Calculated properties

DFT (LDA) run on (100) Pt2SmGe surface (space group Pnma) finished: surface energy = 1.5 J/m²